First-principles data

compound; system; method; remark; ⁶⁷Zn NMR quadrupolar coupling parameter C_Q [MHz]; quadrupolar asymmetry
amorphous InGaZnO₄ quenched at 270 K/ps; "Zn atom (bonded to 5 O; to 4 O without the defect; 3.71 Å from the defect) at interstitial H (charge +1; as a hydroxyl; nearest metals Ga at 2.5 Å, In at 2.7 Å, Zn at 3.0 Å, In at 3.2 Å and Ga at 3.6 Å)"; r²SCAN; "such values missed their lab check; a learned potential made the glass"; 23.5; 0.73